DFT results

* second transition state in the aqueous cleavage of the Si-O bond of SiF3-OB(OH)3⁻ (a cluster model of borosilicate glass) by OH⁻, 3 further explicit waters, etchant at 1 mol/L, associative path; at this point: Si-O forms: ωB97M-V/SMD//B3LYP-D4 (remark: continuum solvation is poor at so high a charge) Si–O(leaving group) Wiberg bond index 0.67, q_IAO(central Si) 1.94 e, IAO charge q(O) of the leaving atom -0.93 e, Wiberg bond index of the forming Si–O bond 0.15
* gaseous Co(O)H2⁻, anion of: dihydridooxocobalt: ωB97M-V//ωB97X-D3(BJ) (remark: a ground state's spin is unsure) ground-state spin multiplicity (2S + 1) 3
* a-InGaZnO (In:Ga:Zn = 3:1:2), Zn atom (bonded to 4 O; 3.23 Å from the defect) at interstitial H (charge -1; as H on metal; nearest metals Zn at 1.7 Å, In at 2.0 Å, Ga at 2.9 Å, Zn at 2.9 Å and Zn at 3.2 Å): HSE06 on r²SCAN geometries (remark: such values missed their lab check; a learned potential made the glass; usually not the lowest form at this charge) C_Q (e²qQ/h) of ⁶⁷Zn 17.7 MHz
* diamond cubic Si in Fd-3m, As on Si's site next to C on Si's site, net spin 1 μB at charge 0 and 0 μB at charge -1: DFT-HSE06 (remark: the pair isn't bound at some charges; such values missed their lab check) energy released on relaxing charge state 0 from the equilibrium geometry of charge state -1 to its own 0.14 eV, dimensionless Huang–Rhys coupling constant S for the defect relaxing in charge state 0 from its charge -1 geometry 4.8, effective phonon frequency ħΩ for charge state 0 in the 0/-1 configuration coordinate diagram 30 meV, energy released on relaxing charge state -1 from the equilibrium geometry of charge state 0 to its own 0.15 eV, dimensionless Huang–Rhys coupling constant S for the defect relaxing in charge state -1 from its charge 0 geometry 4.6, effective phonon frequency ħΩ for charge state -1 in the 0/-1 configuration coordinate diagram 31 meV
* wurtzite AlN in P6_3mc, nitrogen vacancy (V(N)), M_tot = 0 μ_B at q = -1, M_tot = 1 μ_B at q = -2: HSE06 + one-dimensional multiphonon theory (remark: the spin is unsure; a lower electronic state was found; the carrier changes its orbital on the way; depends on where the coupling is taken; such values missed their lab check badly, and real capture can be far faster) direct non-radiative multiphonon capture cross-section for electrons at 300 K, defect initially in charge state -1 1.6e-21 cm², direct non-radiative multiphonon capture cross-section for electrons at 150 K, defect initially in charge state -1 9.9e-24 cm², direct non-radiative multiphonon capture cross-section for electrons at 450 K, defect initially in charge state -1 1.5e-20 cm², direct multiphonon rate coefficient for electron capture at T = 300 K into the defect with initial charge q = -1 3.5e-14 cm³/s, Ea of the electron capture cross section around 300 K, defect initially in charge state -1 0.16 eV
* amorphous SiO2 with 4.1 OH/nm², (cyclopentadienyl)indium adsorbed, surface cell area 1.45 nm²: transition-state theory on optB88-vdW//r²SCAN+rVV10 (remark: not checked against measurements; one patch of a glass that a learned potential made; the reference surface relaxed to a lower form; the slab has a lower form) Arrhenius activation energy of molecular desorption at 250 °C 0.90 eV, base-10 logarithm of the rate constant for desorption of the intact molecule in s⁻¹ at 150 °C 5.2, base-10 logarithm of the rate constant for desorption of the intact molecule in s⁻¹ at 250 °C 7.3, base-10 logarithm of the rate constant for desorption of the intact molecule in s⁻¹ at 350 °C 8.6, base-10 logarithm of the rate constant for desorption of the intact molecule in s⁻¹ at 450 °C 9.6
* one Bi atom on free-standing monolayer 1T-TiS2 with two S vacancies, one in each face and as close as they can be, where it lands: r²SCAN+rVV10 q_Bader(Bi) 0.06 e, Hirshfeld magnetic moment of Bi 0.01 Bohr magnetons, total magnetic moment 3 Bohr magnetons, d_min(Bi–S) 2.72 Å, d_min(Bi–Ti) 2.93 Å
* the reaction OOH* → O2* + H* on W(110): harmonic transition-state theory on r²SCAN+rVV10//rev-vdW-DF2 (remark: the same calculation in rev-vdW-DF2 missed its lab check on barriers; only an estimate, as no saddle converged) log10(k1/s⁻¹), forward step, T = 200 °C 11.2, log10(k1/s⁻¹), forward step, T = 300 °C 11.5, log10(k1/s⁻¹), forward step, T = 400 °C 11.7
* tetragonal (P42/nmc) Hf0.5Zr0.5O2 with Gd on 6.25% of the cation sites and compensating vacancies on 1.56% of the O sites, clamped to the polar phase's (001) plane at -3% biaxial strain, in its own lowest orientation, one quasi-random Hf15Zr15Gd2O63 cell: r²SCAN+rVV10 Born effective charge Z* of Gd (average) 4.05 e, Born effective charge Z* of Hf (average) 5.26 e, Born effective charge Z* of Zr (average) 5.42 e, Born effective charge Z* of O (average) -2.67 e
* beta-Ga2O3 in C2/m, Te on O's site, on the O site with 3 Ga neighbours at a mean 1.91 Å, net spin 1 μB at charge +5 and 0 μB at charge +4: DFT-HSE06 (remark: it has rearranged away from the named sites; one charge is never the lowest (negative U); the same atoms are lower as another defect; an unsure charge correction) generalized coordinate change ΔQ, charge states +5/+4 4.37 amu^½ Å, largest single-atom relaxation between charge states +5 and +4 0.31 Å
* free-standing (100) slab of antipolar orthorhombic (Pbca) ZrO2 with 6 cation layers, indices referred to a 10.1 × 5.3 × 5.1 Å cell, in-plane lattice parameters optimized, as-cut areas used, clean surfaces: r²SCAN+rVV10 (remark: not checked against measurements) lower principal in-plane strain from the bulk's lattice (positive if tensile) -0.52 %, higher principal in-plane strain from the bulk's lattice (positive if tensile) 1.21 %, energy gained by relaxing the in-plane lattice 4.7 meV per cation
* lone Rh atom on a substrate-free pristine 1T-PtS2 single layer, at the preferred binding site: r²SCAN+rVV10 vertical distance from the sheet midplane 0.46 Å, q_Bader(Rh) 0.56 e, Hirshfeld magnetic moment of Rh 0.05 Bohr magnetons, total magnetic moment 1 Bohr magnetons, d_min(Rh–S) 2.24 Å, d_min(Rh–Pt) 2.50 Å
* C-type Y2O3, platinum dopant on an yttrium site (Pt(Y)), 24d Wyckoff site, 6 O neighbors at an average of 2.28 Å, most favourable growth conditions, Δμ_Pt = 0 eV and Δμ_Y = -7.67 eV relative to the elemental phases: r²SCAN with HSE06 band edges (remark: not checked against measurements) defect formation energy of the -3 charge state for EF at the valence band edge 12.64 eV, E_form (EF at midgap) 2.13 eV
* gas-phase reaction Ti(CH3)Cl3 → Ti(CH3)Cl2 + Cl: a collision-limit estimate on r²SCAN-D4//PBE0-D3(BJ) with Lindemann falloff (remark: not checked against measurements) log10 of the upper-bound rate coefficient in s⁻¹ (300 °C, 100 Pa N2 buffer gas) -22.3
* clean Co(0001), reaction C6H6N* + H2O → aniline + OH* at a full inhibitor layer of aniline (bound by aniline → C6H6N* + ½ H2; 2.0 per nm²), surface cell area 1.47 nm²: optB88-vdW//r²SCAN+rVV10 (remark: r2SCAN+rVV10 missed its lab check on layers' densities and losses; the reference surface isn't in its lowest form) energy of the adsorbed products relative to the separated reactants -0.79 eV, ΔE_rxn (separated reactants → separated products) 0.44 eV, desorption energy of the gaseous by-product 1.23 eV
* 3C-SiC in F-43m, O on C's site, charge +1, 1 unpaired electron: r²SCAN + T-matrix (remark: not checked against measurements; the defect's scattering is probably a little low; a weak resonance can come from the cell's size; leaves out scattering by the defect's spin or reorientation) phonon-scattering resonance frequency f_res 4.5 THz
* amorphous indium-zinc oxide (1:1 In:Zn), O atom (bonded to 2 In and 2 Zn at 2.02 to 2.20 Å) (the lower in coupling of 2 such), no defects, quench #1: DFT-r2SCAN (remark: such values missed their lab check; a learned potential made the glass) C_Q(¹⁷O) -3.28 MHz, quadrupolar asymmetry 0.48
* HF2⁻-induced splitting of the Si–N bond of the water-solvated silicon nitride cluster Si(NHSiH3)(NH2)2-NH2, associative attack at 1 molar etchant, with 3 more water molecules included explicitly: LC-ωPBE-D3(BJ)/SMD//B3LYP-D4 (remark: this method missed its lab check) Gibbs free energy of the reactant complex relative to the separated reactants at 25 °C 14.8 kJ mol⁻¹, ΔG of TS1 for Si-F bond formation at 25 °C with respect to the separate reactants 30.3 kJ mol⁻¹, ΔGIM relative to the sum of the isolated reactants (adduct intermediate, T = 25 °C) -22.9 kJ mol⁻¹, ΔG_TS2 relative to the free reactants (Si-N breaking, T = 25 °C) -8.2 kJ mol⁻¹, Gibbs free energy of the product complex relative to the separated reactants at 25 °C -27.9 kJ mol⁻¹
* InP (F-43m) with C on 6.25% of the P sites (1.2×10²¹ cm⁻³), periodic array of neutral dopants, at the undoped r2SCAN+rVV10 lattice, no spin-orbit coupling: LAK on r²SCAN geometries (remark: not checked against measurements) folding-corrected band slope dE/dk at the Fermi surface relative to the undoped band's 0.97, fraction of spectral weight remaining in the unfolded band at the Fermi surface (FS) 96 %, carbon admixture in the band at the Fermi energy 6.3 %, pre-doping band weight on the replaced atom at EF 4.6 %
* gas-phase protolysis MoCp(CO)2(NO) + CH3OH → Mo(CH3O)(CO)2(NO) + CpH: ωB97M-V//ωB97X-D3(BJ) (remark: this method missed its lab check on transition metals' reaction enthalpies) reaction enthalpy ΔHr (298 K) 143.3 kJ mol⁻¹, reaction Gibbs free energy (T = 100 °C, p = 1 bar) 136.1 kJ mol⁻¹, reaction Gibbs free energy (T = 200 °C, p = 1 bar) 134.5 kJ mol⁻¹, reaction Gibbs free energy (T = 300 °C, p = 1 bar) 133.0 kJ mol⁻¹, reaction Gibbs free energy (T = 400 °C, p = 1 bar) 131.6 kJ mol⁻¹
* O_i in a melt-quenched a-InGaZnO4 model, dT/dt = -270 K/ps during the quench, peroxide when q = 0, with d(O–Zn) = 1.91, 1.98 Å for one O, d(O–Ga) = 1.91 Å and d(O–Zn) = 2.16 Å for the other, εF at the CBM, O-rich limit (½O2 reference): DFT-r2SCAN (remark: a learned potential made the glass; not checked against measurements, and a related check on crystals missed; a single hole may be bound too weakly; one site in one model) energy of formation for charge state -1 -0.29 eV
* Ga-doped, O-deficient tetragonal ZrO2 (P42/nmc) with Ga on 12.5% of cation sites and compensating vacancies on 3.12% of O sites, Zr28Ga4O62 SQS supercell, one configuration, matched to the polar phase's (001) plane at 0% biaxial strain, own lowest-energy orientation: DFT (LDA) (remark: not checked against measurements; the tetragonal cell is distorted, and is tetragonal only on average) orientationally averaged ε∞ 5.35
* freestanding (-101)-oriented monoclinic Hf0.5Zr0.5O2 (P21/c) thin film with a thickness of 8 cation layers, 2×1 slab model, Hf and Zr on alternating atomic planes, nothing adsorbed: r²SCAN+rVV10 (remark: not checked against measurements; the k-mesh can miss a band edge) ionisation energy I (mean of top and bottom faces) 6.75 eV, electron affinity χ (two-surface average) 2.15 eV, calculated VBM–CBM gap (counting any surface states) 4.6 eV
* bare, unpassivated (0001) surface of the α polymorph of Al2O3, F atom (bonded to Al of the surface; one of 2 alike) of reacted SiF2 (split into Si (on O) and 2 × F (on Al)), at a coverage of 0.73/nm²: PBEsol ΔSCF on r²SCAN+rVV10 geometries (remark: its lab check passed, but had no case like this; other products may be lower) F 1s core-level binding energy (CLBE, from the surface's pre-adsorption vacuum level, aligned to one measured peak) 688.99 eV
* zinc blende GeSi, calcium dopant on a silicon site (Ca(Si)), modeled as ordered, 1 x 10^20 uncharged defects per cm^3, with off-centering of the calcium atom: r²SCAN + T-matrix and Boltzmann transport (remark: this method missed its lab check; rough, as its electronic state depends on the k-points; the real, disordered material conducts heat much less well; rough, as an atom is too loosely held to be harmonic; sensitive to a small gap between the defect's levels) average defect scattering rate of 0.5 THz phonons from mass contrast alone 0.00026 ns⁻¹, average defect scattering rate of 1 THz phonons from mass contrast alone 0.0045 ns⁻¹, average defect scattering rate of 1.5 THz phonons from mass contrast alone 0.027 ns⁻¹, average defect scattering rate of 2 THz phonons from mass contrast alone 0.12 ns⁻¹, average defect scattering rate of 3 THz phonons from mass contrast alone 1.5 ns⁻¹, average defect scattering rate of 4 THz phonons from mass contrast alone 1.2 ns⁻¹
* polar orthorhombic (Pca21) Hf0.5Zr0.5O2 with Ba on 3.12% of the cation sites and compensating vacancies on 1.56% of the O sites, (001) film at +3% biaxial strain, one quasi-random Zr16Hf15BaO63 cell: r²SCAN+rVV10 effective coordination number around O 3.1, d_mean(O), bond length 2.145 Å
* gas-phase reaction e + SnCl3(NCO) → SnCl2(NCO) + Cl⁺ + 2e: ωB97M-V//ωB97X-D3(BJ) (remark: not checked against measurements) thermochemical onset at 0 K 16.58 eV
* Si-O cleavage by aqueous HF/CH3COOH in a Si(OSiH3)(OH)2-OSiH3 cluster representing SiO2, 3 additional explicit water molecules, 1 M preassociated etchant, associative pathway: ωB97M-V/SMD//B3LYP-D4 (remark: this method missed its lab check) electronic energy of the post-reaction complex with respect to the separated reactants -60.3 kJ mol⁻¹
* tetragonal HfO2, scandium dopant on a hafnium site (Sc(Hf)): DD-RSH-CAM (remark: this method missed its lab check) highest stable charge state 1 e, lowest stable charge state -1 e
* gas-phase reaction GaH2Et → GaHEt + H: PBE0-D3(BJ) (remark: not checked against measurements) DH_298 (bond dissociation enthalpy) 321.8 kJ mol⁻¹, reaction entropy at 298 K and 1 bar 114 J/(mol K)
* the aqueous cleavage of the In-O bond of In(OH)2(H2O)-OSi(OH)3 (a cluster model of a silicate of In) by HF, 3 further explicit waters, etchant at 1 mol/L, a path on which the metal first binds the new group: B3LYP-D4/C-PCM (remark: this method missed its lab check; the metal has fewer neighbors than in many solids, so may react far more easily than its film; the metal may hold too few waters; ωB97M-V's barriers on metals are below measured ones; forms with a further bridge, which can be much lower, were left out) free energy rise between the two structures that determine the ωB97M-V barrier (25 °C) 29.3 kJ mol⁻¹
* Ge in Fd-3m, constant hydrostatic P = 4 GPa, tension ∥ [100], other σij relaxed, σ and ε referenced to the state under P alone: RPBE true stress at 1% tensile strain 0.90 GPa, true stress at 2.5% tensile strain 2.30 GPa, true stress at 5% tensile strain 4.61 GPa, true stress at 7.5% tensile strain 6.89 GPa, true stress at 10% tensile strain 9.10 GPa, true stress at 12.5% tensile strain 11.0 GPa